DFT results

r²SCAN predicts that Cd4STe3 (space group I-42m) has a reciprocal of the direction-averaged inverse hole effective mass of 0.301 m_0 and a highest Γ-point phonon frequency of the simulation cell of 250.2 cm^-1.

r²SCAN gives ScAgSe2 (space group P-42_1m, tetragonal) a reciprocal of the direction-averaged inverse hole effective mass of 0.487 m_0.

GGA-PBEsol gives KNa3S4O10 (space group Pm, monoclinic) (remark: doubtful) a reciprocal of the direction-averaged inverse hole effective mass of 5.918 m_0.

MGGAC predicts that Ga2InAsS3 (space group Cm, monoclinic) has a reciprocal of the direction-averaged inverse hole effective mass of 0.881 m_0.

r²SCAN predicts that Sn2S5 (space group C2/m, monoclinic) has a reciprocal of the direction-averaged inverse hole effective mass of 0.661 m_0.

r²SCAN gives BaAg2SiSeS3 (space group Cm, monoclinic) a reciprocal of the direction-averaged inverse hole effective mass of 0.509 m_0, a highest Γ-point phonon frequency of the simulation cell of 512.9 cm^-1 and a formation energy referenced to the I-42m phases of BaAg2SiSe4 and BaAg2SiS4 of 3.893 meV per atom.

AM05 predicts that YInSbAsO8 (space group I-4m2, tetragonal) (remark: doubtful) has a reciprocal of the direction-averaged inverse hole effective mass of 3.061 m_0.

DFT-LDA predicts that ordered ZnSe0.625Te0.375 (space group P3m1, trigonal) (remark: doubtful: the gap is so narrow that the bands may be inverted) has a reciprocal of the direction-averaged inverse hole effective mass of 0.225 m_0.

HSE06+D3(BJ) gives ordered CdBr0.75Cl1.25 (space group Pm, monoclinic) (remark: doubtful) a reciprocal of the direction-averaged inverse hole effective mass of 1.193 m_0.

DFT-LDA gives KCdSbBr6 (space group P312, trigonal) (remark: doubtful) a reciprocal of the direction-averaged inverse hole effective mass of 1.957 m_0.

mBJ predicts that Ag2HgGeTeSSe2 (space group P1, triclinic) (remark: doubtful) has a reciprocal of the direction-averaged inverse hole effective mass of 0.829 m_0.

r²SCAN gives Ga4AsPSb2 (space group I-4, tetragonal) a reciprocal of the direction-averaged inverse hole effective mass of 0.131 m_0, a highest Γ-point phonon frequency of the simulation cell of 341.3 cm^-1 and a formation energy referenced to the I-42d phases of Ga2AsSb and Ga2PSb of 1.085 meV per atom.

GGA-PBEsol predicts that NaMg2InSe2S2 (space group Fmm2, orthorhombic) has a reciprocal of the direction-averaged inverse hole effective mass of 0.678 m_0, a modulus of rigidity (Hill average) of 11.76 GPa, a Hill-averaged Young's modulus of 32.28 GPa, a highest Γ-point phonon frequency of the simulation cell of 328.0 cm^-1, a formation energy referenced to the I-42m phases of NaMg2InSe4 and NaMg2InS4 of 3.320 meV per atom and a Poisson's ratio (Hill) of 0.372.

HSE gives Ge2LaNbO6 (space group R3) (remark: doubtful) a reciprocal of the direction-averaged inverse hole effective mass of 1.835 m_0.

DFT-LDA gives GaAl4P2As3 (space group I-4m2) a reciprocal of the direction-averaged inverse hole effective mass of 0.252 m_0, a modulus of rigidity (Hill average) of 46.21 GPa, a Hill-averaged Young's modulus of 116.2 GPa, an elastic tensor component C11 of 150.6 GPa and an elastic tensor component C12 of 30.48 GPa.

r²SCAN predicts that Ca3BAsO3 (space group P63/mmc) has a reciprocal of the direction-averaged inverse hole effective mass of 0.830 m_0.

GGA-PBEsol predicts that Ag2InGaGeO6 (space group C2, monoclinic) has a reciprocal of the direction-averaged inverse hole effective mass of 1.776 m_0, a modulus of rigidity (Hill average) of 33.59 GPa, a Hill-averaged Young's modulus of 91.29 GPa, a highest Γ-point phonon frequency of the simulation cell of 634.8 cm^-1, a formation energy referenced to the C2/m phases of Ag2In2GeO6 and Ag2Ga2GeO6 of 12.80 meV per atom and a Poisson's ratio (Hill) of 0.359.

r²SCAN gives CaSnSSe (space group Pmm2, orthorhombic) (remark: doubtful: the gap is so narrow that the bands may be inverted) a reciprocal of the direction-averaged inverse hole effective mass of 0.060 m_0.

GGA-PBEsol gives HfThI8 (space group I-4m2, tetragonal) a reciprocal of the direction-averaged inverse hole effective mass of 0.545 m_0, a modulus of rigidity (Hill average) of 17.56 GPa, a Hill-averaged Young's modulus of 44.46 GPa, an elastic tensor component C11 of 88.84 GPa and an elastic tensor component C12 of 13.74 GPa.

MS2 predicts that KNaO (space group Cmce, orthorhombic) (remark: doubtful) has a reciprocal of the direction-averaged inverse hole effective mass of 3.393 m_0.

r²SCAN gives HgMg3TeSe3 (space group Amm2, orthorhombic) a reciprocal of the direction-averaged inverse hole effective mass of 0.318 m_0, a highest Γ-point phonon frequency of the simulation cell of 303.4 cm^-1 and a formation energy referenced to the Amm2 phases of HgMg3Te4 and HgMg3Se4 of 0.634 meV per atom.

r²SCAN gives AgAuCuPSe4 (space group I-4, tetragonal) (remark: doubtful: the gap is so narrow that the bands may be inverted) a reciprocal of the direction-averaged inverse hole effective mass of 0.104 m_0.

r2SCAN+SOC gives MgPb3Se3Te (space group R3m) a reciprocal of the direction-averaged inverse hole effective mass of 0.759 m_0.

GGA-PBEsol gives PtTeO4 (space group I-4, tetragonal) (remark: doubtful) a reciprocal of the direction-averaged inverse hole effective mass of 3.250 m_0.

DFT-LDA predicts that ZrRuTe (space group F-43m) has a reciprocal of the direction-averaged inverse hole effective mass of 0.720 m_0.

EV93 gives ZnAg2SiTe4 (space group I-42m, tetragonal) a reciprocal of the direction-averaged inverse hole effective mass of 0.212 m_0.

GGA-PBEsol predicts that CdZn3S2Se2 (space group Pm, monoclinic) has a reciprocal of the direction-averaged inverse hole effective mass of 0.310 m_0, a modulus of rigidity (Hill average) of 25.79 GPa, a Hill-averaged Young's modulus of 68.53 GPa, a Poisson's ratio (Hill) of 0.329 and a polycrystalline longitudinal elastic wave velocity vl of 4.500 km s⁻¹.

MS1 gives K2NaNbSe4 (space group I-42m, tetragonal) a reciprocal of the direction-averaged inverse hole effective mass of 0.984 m_0.

r²SCAN gives La3LuSe4F4 (space group Imm2, orthorhombic) (remark: doubtful) a reciprocal of the direction-averaged inverse hole effective mass of 1.132 m_0.

vdW-DF-cx gives Bi3AsSe3Te3 (space group R3m, rhombohedral) a reciprocal of the direction-averaged inverse hole effective mass of 0.242 m_0.

r²SCAN predicts that half-Heusler NaZnSb has a reciprocal of the direction-averaged inverse hole effective mass of 0.076 m_0.

GGA-PBEsol gives PbZnSe2 (space group P6_3mc, hexagonal) a reciprocal of the direction-averaged inverse hole effective mass of 0.434 m_0.